DFT results

compound	system	method	remark	result
substrate-free ZrO2 film with a thickness of 6 cation layers, cut parallel to the (101) plane of the polar Pca21 crystal	polar axis c, with 3 H2O taken up on each face and 1 × (H⁺ taken off on the positive face and H⁺ added on the negative face) per 37 Å² cell	HSE06 on r²SCAN+rVV10 geometries	not checked against measurements; sensitive to the arrangement of H	E_vac at the face with positive polarisation charge referenced to E_vac at the face with negative polarisation charge 1.38 eV; ionisation potential shift relative to the clean slab (measured from the bulk valence band maximum, averaged over the two faces) -0.44 eV
a-GaZnO (Ga:Zn = 5:1)	O atom (bonded to 4 Ga; 3.92 Å from the defect) at interstitial H (charge -1; as H on metal; nearest metals Ga at 1.7 Å, Ga at 2.0 Å, Ga at 2.5 Å, Zn at 2.9 Å and Ga at 3.1 Å)	DFT (r2SCAN)	such values missed their lab check; a learned potential made the glass; usually not the lowest form at this charge	¹⁷O quadrupole coupling C_Q (eQV_zz/h) 3.44 MHz; asymmetry parameter of the nuclear quadrupole interaction 0.38